DFT results

Hf$_3$PtSe$_8$ (space group P-3m1, No. 164) / rVV10 / density of states within about 0.4 eV of the Fermi energy: 0.144 states/eV per atom
Co$_4$InS$_8$ (space group F-43m, No. 216), neutral point defect $\mathrm{In_{S}}$ (4-fold site), periodic cell with 26 atoms / HSE06 / density of states within about 0.4 eV of the Fermi energy: 0.110 states/eV per atom
Hf$_2$Ta$_4$NbC$_7$ (space group I4mm, No. 107) / HSE06 / density of states within about 0.4 eV of the Fermi energy: 0.237 states/eV per atom
Ga$_2$NAs (space group R3m, No. 160) / PBEsol (remark: doubtful) / density of states within about 0.4 eV of the Fermi energy: 0.140 states/eV per atom
Sr$_2$PdNi$_3$As$_4$ (space group P-4m2, No. 115), neutral point defect $\mathrm{As_{i}}$, periodic cell with 30 atoms / BEEF-vdW / density of states within about 0.4 eV of the Fermi energy: 0.470 states/eV per atom
NiSeS (space group P2$_1$3, No. 198) / optB86b-vdW / density of states within about 0.4 eV of the Fermi energy: 0.686 states/eV per atom
TaPd$_9$Zn$_2$ (space group P4/mmm, No. 123), neutral point defect $\mathrm{Vac_{Pd}}$ (site 1 of 4), periodic cell with 48 atoms / HSEsol / density of states within about 0.4 eV of the Fermi energy: 0.482 states/eV per atom
Cu3Au-type Pt$_3$Sn, point defect $\mathrm{Si_{Sn}}$, 25% Si doping / rev-vdW-DF2 / density of states within about 0.4 eV of the Fermi energy: 0.311 states/eV per atom